Calculations on OsSi₂(110) surface (Cmce, no. 64) with r2SCAN+rVV10 yield an electron affinity E_ea calculated with a semilocal XC functional of 3.92 eV and an ionisation potential from a semi-local functional of 5.04 eV.
With r2SCAN+rVV10, we obtain for the (010) surface of orthorhombic CaZrO3 (Pnma) (remark: edges about 0.7 eV deeper on a face of like energy) an electron affinity E_ea calculated with a semilocal XC functional of 1.10 eV and an ionisation potential from a semi-local functional of 5.69 eV.
Calculations on Mn₂Ge₃O₈(100) surface (C2/m, no. 12) with r2SCAN+U+rVV10 yield an electron affinity E_ea calculated with a semilocal XC functional of 2.08 eV and an ionisation potential from a semi-local functional of 4.35 eV.
Calculations on the (001) surface of HgGeS (P21/m) with r2SCAN+rVV10 (remark: the crystal distorts in a learned potential) yield an electron affinity E_ea calculated with a semilocal XC functional of 4.42 eV and an ionisation potential from a semi-local functional of 4.89 eV.
Calculations on Ni₄TiGeO₈(100) surface (F4̄3m, no. 216) with r2SCAN+U+rVV10 (remark: about 0.8 eV less on a face of like energy) yield an electron affinity E_ea calculated with a semilocal XC functional of 4.31 eV and an ionisation potential from a semi-local functional of 7.43 eV.
With r2SCAN, we obtain for Ca₂HfO₄(111) surface (Pbam, no. 55) an electron affinity E_ea calculated with a semilocal XC functional of 0.87 eV and an ionisation potential from a semi-local functional of 5.25 eV.
Calculations on tetragonal SrMoO₄(001) surface with r2SCAN+rVV10 yield an electron affinity E_ea calculated with a semilocal XC functional of 3.36 eV and an ionisation potential from a semi-local functional of 7.49 eV.
Calculations on Lu₂WO₆(013) surface (P2/c, no. 13) with r2SCAN+rVV10 yield an electron affinity E_ea calculated with a semilocal XC functional of 3.62 eV and an ionisation potential from a semi-local functional of 7.14 eV.
With r2SCAN+rVV10, we obtain for MgC₂S₂O₆F₆(0001) surface (R3̄, no. 148) an electron affinity E_ea calculated with a semilocal XC functional of 0.63 eV and an ionisation potential from a semi-local functional of 8.32 eV.
With r2SCAN+rVV10, we obtain for the (001) surface of Cd2Sn2As3P (C2) (remark: about 0.4 eV more on a face of like energy) an electron affinity E_ea calculated with a semilocal XC functional of 4.39 eV and an ionisation potential from a semi-local functional of 4.70 eV.
Calculations on the (100) surface of MgSc2S4 (Fd-3m) with r2SCAN+rVV10 yield an electron affinity E_ea calculated with a semilocal XC functional of 4.04 eV and an ionisation potential from a semi-local functional of 6.00 eV.
Calculations on Be₂Sn₂As₃P(111̄) surface (C2, no. 5) with r2SCAN+rVV10 yield an electron affinity E_ea calculated with a semilocal XC functional of 4.18 eV and an ionisation potential from a semi-local functional of 5.14 eV.
With r2SCAN+rVV10, we obtain for NbV₃O₁₀(001) surface (P4̄m2, no. 115) an electron affinity E_ea calculated with a semilocal XC functional of 6.19 eV and an ionisation potential from a semi-local functional of 7.70 eV.
With r2SCAN, we obtain for the (110) surface of CaGeN2 (I-42d) an electron affinity E_ea calculated with a semilocal XC functional of 1.20 eV and an ionisation potential from a semi-local functional of 4.52 eV.
With r2SCAN, we obtain for Ca₂Si₅N₈(110) surface (Cc, no. 9) an electron affinity E_ea calculated with a semilocal XC functional of 1.67 eV and an ionisation potential from a semi-local functional of 5.47 eV.
With r2SCAN+rVV10, we obtain for AgAlTe₂(110) surface (I4̄2d, no. 122) an electron affinity E_ea calculated with a semilocal XC functional of 3.67 eV and an ionisation potential from a semi-local functional of 5.38 eV.